DFT results

AuRbSe₂S (space group #15) | r2SCAN+rVV10 | formation energy -0.49 eV/atom